Crystal, Space group, Case, Theory, Remark, Workfunction [eV]
CaIrGaSn intermetallic, Cmc21, "(0 1 0) face, 10.5 Å film", DFT (PBEsol), -, 3.01
dicobalt germanide (Co2Ge), Pnma, "(1 0 0) face, 9.9 Å film", r2SCAN+rVV10, -, 4.62
PtPd2Cu intermetallic, Cmcm, "(0 0 1) face, 9.6 Å film", r2SCAN+D3(BJ), -, 5.24
NbWMo2 intermetallic, Immm, "(0 1 0) face, 9.0 Å film", HISS, -, 4.68
SrMgZnGe2 (strontium magnesium zinc germanide), I-4m2, "(1 0 0) face, 10.9 Å film", AM05, -, 2.94
SbTeBr, P3m1, "two-dimensional (2D) nanosheet, 5 layers", r2SCAN+D3(BJ), doubtful, 6.47
Mn2Pd6Ag intermetallic, C2/m, "(1 0 0) face, 4.1 Å film", DFT (r2SCAN), not the ground state, 4.32
Ca4PtAu, C2/c, "(001) surface, 8.2 Å film", WC, -, 2.07
(1 1 0)-oriented B2 neptunium monotelluride surface, -, 7.8 Å film, DFT (r2SCAN), -, 2.79
CoS2Cl2, C2/m, "(001) surface, 20.9 Å film", DFT (PBEsol), -, 5.79
Pd4AuCu intermetallic, -, "(110) slab, about 12 Å thick", DFT (PBEsol), -, 5.28
Mg3MoN3 (magnesium molybdenum nitride), Cmcm, "(0 0 1) face, 8.9 Å film", hybrid DFT (HSE06), -, 3.09
(1 1 0)-oriented L21 Ni2CuSb surface, -, 8.3 Å film, DFT (r2SCAN), -, 4.66
MgNbCo2, Fm-3m, "(110) surface, 4.2 Å film", rVV10+SOC, -, 4.30
SnAs, P63/mmc, "(10-10) surface, 3.4 Å film", HISS, doubtful, 4.76
SrMgPd4Sn2 intermetallic, R-3m, "(11-20) face, 4.5 Å film", hybrid DFT (HSE06), -, 3.74
Ba4AgGe (barium silver germanide), C2/c, "(0 0 1) face, 6.2 Å film", rev-vdW-DF2, -, 2.49
Ta4WSe10 (tantalum tungsten selenide), -, "Sb dopant on a Ta site (Sb_Ta) (site 4 of 4) in a sheet, 1 in 8", DFT (PBEsol), -, 5.34
YPd3Au4, Immm, "(100) surface, 9.9 Å film", r2SCAN+SOC, -, 4.44
CaAgGa4, C2/m, "(001) surface, 15.5 Å film", r2SCAN+D3(BJ)-ATM, -, 4.44
(0 1 0)-oriented Pt3S2Se2Te2 surface, Cm, 5.8 Å film, SG4, doubtful, 4.90
NbV6Mo2, C2/m, "(100) surface, 9.1 Å film", DFT (LDA), -, 4.25
RhNiCuGa intermetallic, -, "(110) slab, about 8 Å thick, with Au for the outermost Cu", vdW-DF3-opt1, -, 5.30
Ta3Cu2Al3, P3m1, "(11-20) surface, 6.5 Å film", hybrid DFT (HSE06), -, 4.40
Ba2Ag2Sn intermetallic, -, "(010) slab, about 13 Å thick (on the ordered crystal's own axes)", DFT (PBEsol), -, 2.82
VWGe4 (vanadium tungsten germanide), P4/mmm, "(1 1 0) face, 6.9 Å film", hybrid DFT (HSE06), doubtful, 4.33
Ba4Sr2Ca3 intermetallic, C2/m, "(0 0 1) face, 9.9 Å film", r2SCAN+SOC, -, 2.35
Ti3NiS6 (titanium nickel sulfide), R-3, "(11-20) face, 11.5 Å film", DFT (PBEsol), -, 5.49
Ag2BrCl3, Pm, "two-dimensional (2D) nanosheet, 3 layers", DFT (LDA), doubtful, 6.96
Sc2Rh6B (scandium rhodium boride), Fm-3m, "(1 1 1) face, 18.3 Å film", hybrid DFT (HSE06), -, 4.38
FeRhPd, P4/nmm, "(110) surface, 7.6 Å film", hybrid DFT (HSE06), doubtful, 4.58
TiAuAl intermetallic, P-6m2, "(11-20) face, 4.3 Å film", MS-B86bl, -, 4.48